First-principles data

According to HSE06, S on the Te site in LaTlSeTe (R3m) (7.69% S) has a lattice constant a of 4.519 Å, a lattice constant c of 23.76 Å, a mean distance from the doped site to its 6 nearest neighbours of 3.221 Å and a change in volume per atom of -0.890 %.

According to HSE06, the (100) surface of Ni7Ge2Si (I4/mmm) (3.6 Å film) (remark: doubtful: it includes the strain energy of another functional's geometry) has a surface energy of 1.73 J/m2.

According to SOGGA11, BaMgInGa3 (P3m1) has a calculated band gap of 0.00 eV.

According to r2SCAN, a neutral As interstitial in RuPdAs (F-43m) (48-atom cell, from the pure elements) has a formation energy of 1.57 eV.

According to HSE06, Ir2Rh3Ni2 (P-1) has a density of states within about 0.4 eV of the Fermi level of 0.934 states/eV per atom.

According to r2SCAN, TaNi2P2 (P-3m1) has a lattice constant a of 3.665 Å, a lattice constant c of 5.755 Å, a density of 8.934 g/cm³, a mean distance to the nearest neighbour of 2.256 Å and a shortest distance between two atoms of 2.171 Å.

At the HSE06 level, the (100) surface of YNbN2 (Pnma) (14.0 Å film) (remark: doubtful: this k-mesh is coarse for a metal) shows a work function of 3.86 eV.

According to HISS, the (001) surface of Co2Al3 (I4/mmm) (14.1 Å film) has a calculated band gap of 0.00 eV.

According to WC, the (110) surface of Pd5Sn (C2/m) (10.8 Å film) (remark: doubtful: it includes the strain energy of another functional's geometry) has a surface energy of 1.72 J/m2.

At the PBEsol level, the (11-20) surface of Nb2CuCS2 (P3m1) (6.6 Å film) shows a work function of 4.55 eV.

At the r2SCAN level, the (11-20) surface of ordered In0.5Ga0.5F3 (R-3) (12.9 Å film) shows an electron affinity of 6.04 eV.

According to vdW-DF-cx, VZrS2Se2 (P-3m1) has a density of states within about 0.4 eV of the Fermi level of 0.437 states/eV per atom, a spin polarisation near the Fermi level of 65.84 % and a largest spin moment on one atom of 1.193 μB.

According to rev-vdW-DF2, ZrSnTe4 (Cmc21) has a formation energy of -0.54 eV/atom.

At the r2SCAN level, the (001) surface of IrRh2 (I41/amd) (11.4 Å film) shows a density of states within about 0.2 eV of the Fermi level of 1.259 states/eV per atom.

At the r2SCAN level, a neutral Ba-site vacancy in BaMgCuAs2 (I-4m2) (25-atom cell, from the pure elements) shows a formation energy of 4.44 eV.

According to PBEsol, TaW2MoP4 (P-6m2) has a lowest optical phonon at the zone centre (negative if imaginary) of 98.38 cm⁻¹.